Simulation summary

| compound | system | theory | remark | arsenic-75 hyperfine tensor eigenvalue with the smallest absolute value [MHz] | intermediate-magnitude principal value of the ⁷⁵As hyperfine tensor [MHz] | ⁷⁵As principal hyperfine coupling constant of largest magnitude [MHz] |
|---|---|---|---|---|---|---|
| gallium arsenide | complex of sulfur incorporated on the arsenic sublattice and a gallium vacancy, charge -1, spin 1/2, about Cs symmetry, nucleus: As with 4 Ga at 2.45 to 2.50 Å, 4.17 Å from the atom with the most spin, mean of 2 alike | HSE06 | the isotropic part lacks core polarization; in a test radical the isotropic part was over 25% off the all-electron value | 2.82 | 3.76 | 51.8 |